Computed values

interstitial B at the Σ5 (210)[001] symmetric tilt grain boundary in L12 Al3Sc, 0.89 solute atoms per nm² by r2SCAN => shortest B–Al interatomic distance 2.35 Å, shortest B–Sc interatomic distance 2.41 Å, dilation normal to the GB plane relative to the clean GB 0.10 Å
TiAl3 (titanium trialuminide) (space group I4/mmm), boron interstitial (B_{i}), additional low-energy B_i geometry, neighbors Al ×4 and Ti ×2, nearest perfect-crystal Ti site 1.91 Å away by r2SCAN => minimum B-Al distance 2.03 Å, minimum B-Ti distance 2.07 Å